Calculated properties

crystal & space group & method & remark & result \\
\hline
Ag2AlTeSe4 & P1 & r²SCAN+rVV10 & - & elastic stiffness constant C11 32.8 GPa; elastic stiffness constant C12 21.9 GPa; elastic stiffness constant C13 23.7 GPa; elastic stiffness constant C22 36.9 GPa; elastic stiffness constant C23 22.6 GPa; elastic stiffness constant C33 47.5 GPa \\
AcBr3 & No. 176 & r²SCAN+rVV10 & - & actinium 6d occupation number per atom 1.7; actinium 5f occupation number per atom 0.4; centroid of the occupied Ac 5f PDOS (E_VBM = 0) -1.39 eV; bromine 4p occupation number per atom 5.3; centroid of the occupied Br 4p PDOS (E_VBM = 0) -1.38 eV \\
AuMnSrP & No. 129 & DFT-r2SCAN & - & Mn spin moment magnitude (with SOC) 3.60 μ_B \\
HgCuTl2I6 & No. 12 & r²SCAN+rVV10 & - & theoretical band-gap energy 0.4 eV \\
CaCuGeO4·H2O & No. 14 & r²SCAN+U & - & ⟨V_Bader⟩(Ca) 11.8 Å³; ⟨V_Bader⟩(Cu) 13.3 Å³; ⟨V_Bader⟩(Ge) 7.7 Å³; ⟨V_Bader⟩(O) 15.1 Å³; ⟨V_Bader⟩(H) 1.5 Å³ \\
Al7Ag2Y2La & No. 166 & DFT-r2SCAN & metallic, and in good metals electrons carry most of the heat & bulk-to-shear modulus ratio 1.43; speed of sound (longitudinal) 5.87 km/s; transverse acoustic velocity 3.53 km/s; Debye-averaged speed of sound 3.90 km/s; Debye temperature (Θ_D) 429 K; theoretical minimum κ_L 0.98 W/(m·K) \\
Rh3Co3CaAs4 & No. 187 & DFT-r2SCAN & - & E_form -0.5 eV atom⁻¹ \\
La7Pt2Au2 & Imm2 & DFT-r2SCAN & - & magnetic moment 0.1 μB/atom \\